Relaxed structures from a DFT study of C on Zn's site in Zn4SeS3 (P-43m)

They can include metastable forms and reference structures, such as a clean host or a free molecule. Learned potentials proposed many of the starting structures, and made any amorphous part.

A periodic cell (CS18Se6Zn23, charge -2), relaxed in DD-RSH-CAM with forces of up to 0.22 eV/Å left:
48
Lattice="-5.4591 -5.4591 5.4591 -5.4591 5.4591 5.4591 -5.4591 0 -10.9182" pbc="T T T"
Zn -6.807 1.477 -6.922
Zn -9.354 -1.39 -6.841
S -8.233 2.7 -5.468
C -8.21 -2.118 -5.387
Se -5.518 0.032 -5.42
Se -10.796 -5.367 -5.337
Zn -12.241 -1.517 -4.094
Zn -9.613 1.435 -4.05
Zn -7.118 -1.169 -4.014
S -10.849 -2.803 -2.821
S -5.624 -2.678 -2.735
S -2.77 0 -2.688
S -11.074 2.687 -2.699
S -5.496 2.703 -2.683
S -8.327 0.147 -2.556
Zn -12.36 1.082 -1.573
Zn -7.017 -4.152 -1.499
Zn -9.585 -1.515 -1.422
Zn -4.157 -1.43 -1.421
Zn -6.913 1.463 -1.284
Zn -9.626 3.993 -1.335
S -8.189 -2.761 0.028
Se -10.931 -0.136 0.04
Se -5.499 -0.005 0.035
S -8.285 2.717 0.125
S -13.406 1.757 0.386
Zn -1.379 -1.325 1.315
Zn -9.55 -4.063 1.42
Zn -6.876 -1.429 1.446
Zn -4.066 1.433 1.381
Zn -6.908 4.081 1.429
Zn -12.443 -1.425 1.487
Zn -9.691 1.395 1.452
S -8.259 -0.004 2.73
S -2.719 0.067 2.67
S -5.507 2.72 2.721
S -5.432 -2.724 2.773
S -13.802 -0.144 2.793
Zn -6.776 -4.16 4.117
Zn -9.558 -1.408 4.086
Zn -6.901 1.384 4.057
Zn -4.154 4.089 4.116
S -8.193 -2.762 5.398
Se -10.99 0.009 5.439
Se -5.478 -0.006 5.421
S -8.235 2.738 5.438
Zn -9.57 1.405 6.829
S -8.292 -0.161 8.02

A periodic cell (CS18Se6Zn23, net moment 2 μB), relaxed in HSE06 with forces of up to 0.11 eV/Å left:
48
Lattice="-5.4591 -5.4591 5.4591 -5.4591 5.4591 5.4591 -5.4591 0 -10.9182" pbc="T T T"
Zn -6.819 1.469 -6.894
Zn -9.511 -1.288 -6.771
Zn -9.508 4.036 -6.805
Se -5.479 0.033 -5.454
C -8.258 -2.203 -5.426
S -8.192 2.72 -5.435
S -8.313 -3.76 -5.19
Zn -6.966 -1.269 -4.083
Zn -9.549 1.423 -4.056
Zn -12.323 -1.497 -4.034
S -10.908 -2.829 -2.852
S -5.57 -2.713 -2.765
S -8.277 0.03 -2.671
S -2.758 -0.004 -2.683
S -10.96 2.746 -2.698
S -5.478 2.698 -2.685
Zn -12.092 1.087 -1.639
Zn -6.962 -4.126 -1.461
Zn -9.567 -1.551 -1.464
Zn -4.161 -1.411 -1.413
Zn -6.905 1.397 -1.357
Zn -9.502 4.072 -1.342
S -8.199 -2.756 0.018
Se -10.904 -0.122 0.028
Se -0.138 -0.06 0.012
Se -5.503 -0.002 0.041
S -8.221 2.71 0.063
Zn -9.54 -4.055 1.418
Zn -6.903 -1.407 1.433
Zn -9.597 1.402 1.414
Zn -4.115 1.418 1.42
Zn -6.897 4.076 1.42
Zn -12.381 -1.417 1.509
Zn -1.524 -1.421 1.486
S -13.74 -0.061 2.736
S -8.246 0.01 2.749
S -5.456 -2.685 2.803
S -2.773 0.056 2.756
S -5.51 2.751 2.78
Zn -6.917 -4.002 4.071
Zn -9.58 -1.379 4.085
Zn -6.925 1.399 4.085
S -8.258 -2.724 5.467
Se -10.974 0.026 5.476
Se -5.545 0.028 5.519
S -8.261 2.745 5.471
Zn -9.593 1.423 6.883
S -8.253 -0.056 8.149

A periodic cell (CS18Se6Zn23), relaxed in HSE06 with forces of up to 0.15 eV/Å left:
48
Lattice="-5.4591 -5.4591 5.4591 -5.4591 5.4591 5.4591 -5.4591 0 -10.9182" pbc="T T T"
S -8.217 0.017 -8.156
Zn -6.854 1.477 -6.88
Zn -9.556 -1.292 -6.785
Se -5.534 -0.008 -5.453
Se -10.87 -5.372 -5.414
C -8.399 -2.405 -5.369
S -8.219 2.746 -5.446
S -8.595 -3.882 -5.017
Zn -6.965 -1.343 -4.063
Zn -9.534 1.424 -4.073
Zn -4.097 1.377 -4.05
Zn -12.339 -1.494 -4.018
S -10.935 -2.783 -2.773
S -5.558 -2.714 -2.75
S -8.279 -0.001 -2.695
S -2.751 -0.004 -2.719
S -5.482 2.705 -2.705
S -10.948 2.765 -2.725
Zn -12.049 1.069 -1.708
Zn -6.925 -4.096 -1.399
Zn -9.608 -1.505 -1.416
Zn -4.125 -1.391 -1.419
Zn -6.903 1.387 -1.386
Zn -9.528 4.085 -1.358
S -8.221 -2.742 0.025
Se -5.508 -0.015 0.015
S -8.215 2.724 0.024
Se -10.936 -0.046 0.058
Zn -6.901 -1.408 1.431
Zn -1.417 -1.323 1.403
Zn -9.561 1.432 1.422
Zn -4.095 1.387 1.401
Zn -6.874 4.07 1.403
Zn -12.388 -1.42 1.493
S -8.242 0.006 2.744
S -5.492 2.721 2.739
S -5.453 -2.691 2.787
S -13.694 -0.026 2.771
Zn -6.864 -4.07 4.074
Zn -9.562 -1.401 4.089
Zn -6.912 1.409 4.064
Zn -4.146 4.051 4.099
S -8.229 -2.751 5.456
Se -10.932 0.029 5.485
Se -5.547 0.031 5.517
S -8.206 2.785 5.456
Zn -9.545 1.468 6.859
S -8.267 -0.027 8.158

A periodic cell (CS18Se6Zn23, charge -2), relaxed in r2SCAN with forces of up to 0.19 eV/Å left:
48
Lattice="-5.4591 -5.4591 5.4591 -5.4591 5.4591 5.4591 -5.4591 0 -10.9182" pbc="T T T"
Zn -6.827 1.471 -6.9
Zn -9.356 -1.369 -6.831
Se -10.854 -5.418 -5.374
C -8.21 -2.113 -5.398
Se -5.505 0.036 -5.424
S -8.241 2.708 -5.448
Zn -12.273 -1.502 -4.09
Zn -7.124 -1.159 -4.045
Zn -9.614 1.43 -4.043
S -10.906 -2.765 -2.781
S -5.617 -2.681 -2.749
S -2.768 -0.004 -2.691
S -11.061 2.697 -2.691
S -5.484 2.699 -2.679
S -8.304 0.149 -2.571
Zn -12.328 1.076 -1.587
Zn -6.988 -4.147 -1.485
Zn -9.574 -1.502 -1.431
Zn -4.161 -1.43 -1.424
Zn -6.906 1.464 -1.292
Zn -9.606 4.002 -1.325
S -8.199 -2.764 0.019
Se -10.914 -0.137 0.038
Se -5.504 -0.009 0.028
S -8.273 2.713 0.122
S -13.399 1.755 0.333
Zn -1.415 -1.337 1.332
Zn -9.542 -4.066 1.422
Zn -6.877 -1.437 1.43
Zn -9.667 1.389 1.45
Zn -4.078 1.427 1.377
Zn -6.908 4.077 1.429
Zn -12.416 -1.426 1.486
S -8.239 -0.009 2.735
S -2.732 0.081 2.674
S -5.514 2.713 2.718
S -5.437 -2.711 2.774
S -13.749 -0.162 2.819
Zn -6.792 -4.146 4.109
Zn -9.549 -1.402 4.077
Zn -6.905 1.386 4.067
Zn -4.159 4.07 4.112
S -8.205 -2.759 5.401
Se -5.493 -0.006 5.432
S -8.253 2.731 5.44
Se -10.976 -0.01 5.451
Zn -9.581 1.405 6.842
S -8.295 -0.143 8.042

A periodic cell (CS18Se6Zn23, net moment 2 μB), relaxed in DD-RSH-CAM with forces of up to 0.10 eV/Å left:
48
Lattice="-5.4591 -5.4591 5.4591 -5.4591 5.4591 5.4591 -5.4591 0 -10.9182" pbc="T T T"
Zn -6.828 1.456 -6.903
Zn -9.54 -1.3 -6.778
Zn -9.517 4.071 -6.775
C -8.253 -2.217 -5.454
Se -5.468 0.029 -5.465
S -8.198 2.713 -5.438
S -8.222 -3.755 -5.143
Zn -6.946 -1.271 -4.086
Zn -9.558 1.42 -4.057
S -10.896 -2.878 -2.901
S -5.572 -2.72 -2.771
S -8.272 0.021 -2.681
S -2.761 -0.004 -2.674
S -5.48 2.698 -2.696
S -10.959 2.76 -2.701
Zn -12.092 1.104 -1.633
Zn -6.956 -4.136 -1.471
Zn -9.556 -1.582 -1.497
Zn -4.164 -1.415 -1.411
Zn -6.907 1.396 -1.362
Zn -9.494 4.066 -1.35
S -8.191 -2.763 0.004
Se -10.882 -0.14 0.006
Se -5.519 -0.011 0.037
Se -0.093 0.009 0.086
S -8.218 2.71 0.062
Zn -9.53 -4.059 1.418
Zn -6.907 -1.416 1.434
Zn -9.592 1.394 1.407
Zn -4.15 1.429 1.432
Zn -6.896 4.078 1.429
Zn -12.371 -1.418 1.496
Zn -1.523 -1.399 1.492
S -13.747 -0.058 2.713
S -8.251 0.001 2.749
S -5.476 -2.699 2.821
S -2.796 0.062 2.76
S -5.509 2.777 2.81
Zn -6.924 -4.01 4.096
Zn -9.594 -1.379 4.084
Zn -6.938 1.41 4.083
S -8.277 -2.722 5.474
Se -10.976 0.025 5.48
Se -5.558 0.031 5.513
S -8.257 2.757 5.481
Zn -6.884 -1.492 6.88
Zn -9.602 1.435 6.882
S -8.263 -0.042 8.153

A periodic cell (CS18Se6Zn23), relaxed in DD-RSH-CAM with forces of up to 0.24 eV/Å left:
48
Lattice="-5.4591 -5.4591 5.4591 -5.4591 5.4591 5.4591 -5.4591 0 -10.9182" pbc="T T T"
S -8.211 0.02 -8.153
Zn -6.838 1.477 -6.887
Zn -9.568 -1.28 -6.79
Se -5.537 -0.016 -5.45
Se -10.84 -5.352 -5.387
C -8.408 -2.417 -5.389
S -8.21 2.743 -5.449
S -8.559 -3.895 -5.041
Zn -6.963 -1.35 -4.06
Zn -9.537 1.424 -4.076
Zn -12.331 -1.499 -4.008
Zn -4.101 1.374 -4.047
S -10.906 -2.808 -2.797
S -5.557 -2.715 -2.75
S -8.283 -0.001 -2.699
S -2.756 -0.002 -2.716
S -5.488 2.701 -2.704
S -10.947 2.772 -2.726
Zn -12.075 1.099 -1.68
Zn -6.929 -4.098 -1.403
Zn -9.606 -1.511 -1.424
Zn -4.129 -1.393 -1.416
Zn -6.906 1.382 -1.382
Zn -9.526 4.093 -1.365
S -8.225 -2.746 0.028
Se -5.511 -0.021 0.021
S -8.217 2.73 0.021
Se -10.926 -0.05 0.052
Zn -6.909 -1.414 1.436
Zn -1.409 -1.316 1.403
Zn -9.56 1.43 1.42
Zn -4.093 1.384 1.4
Zn -6.878 4.073 1.408
Zn -12.384 -1.416 1.491
S -13.707 -0.009 2.75
S -8.248 0.002 2.748
S -5.491 2.717 2.732
S -5.458 -2.69 2.795
Zn -6.861 -4.076 4.087
Zn -9.57 -1.403 4.094
Zn -6.924 1.418 4.064
Zn -4.147 4.047 4.099
S -8.229 -2.747 5.459
Se -10.938 0.031 5.488
Se -5.562 0.036 5.518
S -8.208 2.792 5.465
Zn -9.549 1.471 6.863
S -8.269 -0.027 8.156
